{"formula": "Mg2MnNb2O8", "sg": "C2/c", "xc": "r2SCAN+U", "energy above the ground-state hull [meV per atom]": 4, "ρ [g/cc]": 4.68}
{"formula": "Cu₂IrSr", "sg": "R3m, rhombohedral", "xc": "r²SCAN", "average Sr Bader charge [e]": 1.39, "average Ir Bader charge [e]": -1.14, "average Cu Bader charge [e]": -0.12}
{"formula": "Ca5Bi6O8Br12", "sg": "Immm", "xc": "r²SCAN", "computed minimum vertical band gap in the presence of SOC [eV]": 2.86}
{"formula": "B₅Bi₃O₁₂", "sg": "Pnma, orthorhombic", "xc": "r2SCAN+rVV10", "density of states effective mass of holes [mₑ]": 3.8, "valence band effective density of states N_v at room temperature [cm^-3]": 1.9e+20, "energy separation between the two highest valence bands [eV]": 0.00}
{"formula": "Al₂Pt₃Rh", "sg": "Pmc2₁, orthorhombic", "xc": "r²SCAN", "reflectivity (450 nm) [%]": 55, "reflectivity (550 nm) [%]": 59, "reflectivity (633 nm) [%]": 60, "reflectivity (650 nm) [%]": 60}
{"formula": "diyttrium carbide", "sg": "Cmcm, orthorhombic", "xc": "r²SCAN", "remark": "elastically unstable", "stiffness matrix element C11 [GPa]": 162, "stiffness matrix element C12 [GPa]": 16.0, "stiffness matrix element C13 [GPa]": 27.4, "stiffness matrix element C22 [GPa]": 78.4, "stiffness matrix element C23 [GPa]": 42.8, "stiffness matrix element C33 [GPa]": 141}
{"formula": "CrIn₂MnO₆", "sg": "P1, triclinic", "xc": "r2SCAN+U", "avg. Bader vol. (Mn) [Å³]": 8.1, "avg. Bader vol. (In) [Å³]": 11.9, "avg. Bader vol. (Cr) [Å³]": 7.8, "avg. Bader vol. (O) [Å³]": 12.1}
{"formula": "AlH₈N₄Rb", "sg": "P4/n, tetragonal", "xc": "r2SCAN+rVV10", "density of states effective mass for electrons [mₑ]": 0.42, "effective density of states at the conduction band edge at room temperature [cm^-3]": 6.9e+18, "energy difference between the first and second conduction bands [eV]": 1.58, "hole effective mass m_h* [mₑ]": 4.2, "density of states effective mass of holes [mₑ]": 6.0, "valence band effective density of states N_v at room temperature [cm^-3]": 3.7e+20}